First-principles data

CuSnSb (F-43m) was studied in r2SCAN+SOC, where its formation energy equals 0.1 eV per atom.
Within r2SCAN+D3(BJ), Be substituting for B (Be$_{\mathrm{B}}$) (site 3 of 5) in Ga$_{3}$B$_{5}$N$_{7}$As (R3m) (20% Be doping) is found to have a density of states within about 0.4 eV of the Fermi level of 0.145 states/eV per atom.
SnHg3Se4 (I-42m) was studied in r2SCAN meta-GGA, where its lattice constant a equals 6.330 Å and its lattice constant c equals 12.60 Å.
Pb substituting for Si (Pb$_{\mathrm{Si}}$) in Mg$_{2}$SiO$_{4}$ (P-3m1) (1 of 4 replaced) was studied in r2SCAN meta-GGA, where its lattice constant a equals 5.981 Å, its lattice constant c equals 4.942 Å, its mean distance from the doped site to its 4 nearest neighbours equals 2.045 Å and its change in volume per atom equals 5.470 %.
Within r2SCAN+rVV10, the (010) surface of CoNi (Pnma) (t$_{film}$ = 7.9 Å) is found to have a net magnetic moment of 1.3 μB per atom.
Within DFT (PBEsol), ordered Hf$_{0.5}$Zr$_{0.25}$Ti$_{0.25}$N (C2/m) is found to have a theoretical band gap of 0.0 eV.
As substituting for Sn (As$_{\mathrm{Sn}}$) (5-fold site) in Ba$_{3}$Au$_{8}$Sn$_{3}$ (P-1) (1 of 6 replaced) was studied in HSE06 hybrid DFT, where its substitution energy equals 0.1 eV.
Within TASK, Au substituting for Si in orthorhombic MgSiN2 (Pna21) (25% Au) (remark: doubtful: the moment doesn't fit the electron count, so bands are partly filled on this k-mesh) is found to have a net spin moment of the cell of 0.505 μB and a largest spin moment on one atom of 0.122 μB.